Within HSE06, the neutral point defect V_{Bi} in tetragonal Cs2BiCl5 (cesium bismuth chloride) (space group #107) (supercell of 32 atoms) is found to have a calculated largest energy gap near the Fermi level of 1.808 eV, a calculated energy separation between the highest filled and lowest empty states of 1.580 eV, a net magnetic moment of the simulation cell (spin only) of 1 μ_B and a largest atomic spin magnetic moment of 0.289 μ_B.

Within mTASK, rhombohedral HoCsSe2 (holmium cesium selenide) (space group #166) is found to have a magnetic moment of 1.0 μB per atom.

The (001) surface of Ti2TaGe6 (space group C222) (6.7 Å film) was studied in HSE06, where its work function equals 4.3 eV.

The neutral point defect Pt_{i} in monoclinic Rb2PtAs2 (rubidium platinum arsenide) (space group #15) (30-atom host supercell, chemical potentials taken from the elemental phases) was studied in PET-OMat-S (machine-learned potential), where its formation enthalpy equals 0.4 eV.

orthorhombic CsLu2Br7 (cesium lutetium bromide) (space group #65) was studied in PET-OMat-S (machine-learned potential), where its volume per atom equals 35 Å³ per atom.

Within LDA, the neutral point defect V_{N} (next to 3 Al) in monoclinic YGaAl2N4 (yttrium gallium aluminum nitride) (space group #6) (32-atom host supercell, chemical potentials taken from the elemental phases) (remark: doubtful: it includes the strain energy of another functional's geometry) is found to have a formation enthalpy of 5.1 eV.

Within HSE06, the (100) face of orthorhombic Ba2CdP2 (barium cadmium phosphide) (space group #36) (thickness t = 8.9 Å) is found to have an EA of 2.4 eV.

Within HSEsol, orthorhombic intermetallic Ti3Ru3Ni2Al2 (010) (space group #38) (thickness t = 4.1 Å) is found to have a calculated VBM–CBM gap of 0.0 eV.

A neutral Ga vacancy in RhZn2Ga (space group P4/mmm) (32-atom cell) was studied in HSE03, where its electronic density of states near the Fermi level (within about 0.4 eV) equals 0.348 states/eV per atom.

Within LDA, the point defect Au_{Zn} (6-fold site) in rhombohedral Cu2ZnO4 (copper zinc oxide) (space group #160) (substitution level 1/4) (remark: doubtful: it includes the strain energy of another functional's geometry) is found to have a substitutional energy of 3.8 eV.

monoclinic Pb4S2SeTe (100) (space group #12) (thickness t = 14.0 Å) was studied in PBEsol, where its surface energy σ equals 0.5 J/m2.

Within r2SCAN, the point defect Mg_{Bi} in cubic intermetallic Ti6ZnBi (space group #200) (substitution level 1/4) is found to have a substitutional energy of 1.5 eV.

The neutral point defect V_{Rh} (4-fold site) in cubic Mg4Rh7As6 (magnesium rhodium arsenide) (space group #229) (34-atom host supercell, chemical potentials taken from the elemental phases) was studied in LDA (remark: doubtful: it includes the strain energy of another functional's geometry), where its formation enthalpy equals 1.5 eV.

tetragonal NiAl2B2 (nickel aluminum boride) (space group #127) was studied in LDA, where its electronic density of states near the Fermi level (within about 0.4 eV) equals 0.292 states/eV per atom.

The (100) surface of HfVO4 (space group Pmmm) (7.7 Å film) was studied in r2SCAN, where its surface energy σ equals 1.7 J/m2.

The (100) face of orthorhombic BaMgS2 (barium magnesium sulfide) (space group #62) (thickness t = 3.6 Å) was studied in EV93, where its ionization potential equals 4.4 eV.